crystal	space group	case	method	remark	result
rhenium molybdenum sulfide (ReMo$_3$S$_8$)	P$\bar{6}$m2	-	SCAN	-	average DOS within approximately ±0.4 eV of the Fermi level 0.238 states/eV per atom
yttrium lutetium ruthenium carbide (YLuRu$_6$C$_4$)	P6/mmm	-	PBEsol	-	average DOS within approximately ±0.4 eV of the Fermi level 0.452 states/eV per atom
PdCo$_{11}$ intermetallic	Pmm2	under 10 GPa	LDA	-	average DOS within approximately ±0.4 eV of the Fermi level 1.128 states/eV per atom; spin polarization P close to the Fermi level -21.09 %; maximum spin magnetic moment on a single atom 1.586 μ_B
hafnium carbide (Hf$_6$C$_5$)	C2/m	-	PBEsol+SOC	-	average DOS within approximately ±0.4 eV of the Fermi level 0.232 states/eV per atom
B$_6$AlP$_7$	R3m	-	PBE	-	average DOS within approximately ±0.4 eV of the Fermi level 0.084 states/eV per atom
Ag$_{11}$CuSn$_4$ intermetallic	Fmm2	(010) in-plane biaxial strain of +3%	PBE+D3(BJ)	-	average DOS within approximately ±0.4 eV of the Fermi level 0.267 states/eV per atom
molybdenum vanadium sulfide (MoVS$_4$)	P$\bar{3}$m1	+0.5% [1$\bar{1}$00] uniaxial strain	PBE+D3(BJ)	-	average DOS within approximately ±0.4 eV of the Fermi level 0.273 states/eV per atom; spin polarization P close to the Fermi level -18.66 %; maximum spin magnetic moment on a single atom 0.723 μ_B; E$_{strain}$ 0.206 meV per atom; stress along the uniaxial loading direction (positive for tension) 0.960 GPa
Ti$_4$S$_2$Se$_3$Te$_3$	P3m1	-	r2SCAN+rVV10+SOC	-	average DOS within approximately ±0.4 eV of the Fermi level 0.539 states/eV per atom
Y4Al4Ge3Si	Amm2	+3% biaxial strain in the (001) plane	LDA	-	average DOS within approximately ±0.4 eV of the Fermi level 0.312 states/eV per atom; E$_{strain}$ 19.05 meV per atom; avg. in-plane stress (+ = tension) 5.025 GPa
Ti2NbCo8Cu	Pmm2	+2% biaxial strain in the (001) plane, other dimensions held	MS2	-	average DOS within approximately ±0.4 eV of the Fermi level 1.313 states/eV per atom
strontium zirconium ruthenium oxide (Sr$_2$ZrRuO$_6$)	Pmna	-	vdW-DF2	-	average DOS within approximately ±0.4 eV of the Fermi level 0.280 states/eV per atom; spin polarization P close to the Fermi level -61.60 %; maximum spin magnetic moment on a single atom 1.366 μ_B
MnFe$_2$Ni$_9$ intermetallic	P$\bar{3}$m1	+1.5% biaxial strain in (0001), no Poisson relaxation	r²SCAN	-	average DOS within approximately ±0.4 eV of the Fermi level 0.555 states/eV per atom; spin polarization P close to the Fermi level -45.94 %; maximum spin magnetic moment on a single atom 3.647 μ_B
Sc5Al2P7	C2/m	-	LAK	-	average DOS within approximately ±0.4 eV of the Fermi level 0.085 states/eV per atom
ZrIr$_6$Ge$_3$Si$_3$	P$\bar{6}$m2	-	r²SCAN	-	average DOS within approximately ±0.4 eV of the Fermi level 0.230 states/eV per atom
cesium tungsten oxide (CsW$_2$O$_6$)	Fd$\bar{3}$m	(001) in-plane biaxial strain of -3%	PBEsol	-	average DOS within approximately ±0.4 eV of the Fermi level 0.496 states/eV per atom; E$_{strain}$ 23.08 meV per atom; avg. in-plane stress (+ = tension) -7.992 GPa
Cu$_2$SiO$_4$	I4$_1$/amd	-1.5% [001] uniaxial strain	PBEsol	doubtful	average DOS within approximately ±0.4 eV of the Fermi level 0.272 states/eV per atom; stress along the uniaxial loading direction (positive for tension) -0.561 GPa